compound; case; theory; remark; maximum E_recoil over all Ga atoms of the slab [eV]; maximum E_recoil over all Zn atoms of the slab [eV]
amorphous InGaZnO4 with no surface termination; one impact of a neutral 25 eV H atom, normal incidence, aimed 0.1 Å from the highest In atom, on a line passing 1.69 Å from O at the top and 0.10 Å from In 1.2 Å below the top, slab at 0 K; r2SCAN molecular dynamics; "the pseudopotentials make the closest collision's repulsion too high; one trajectory, not a mean; a learned potential made the glass"; 0.02; 0.02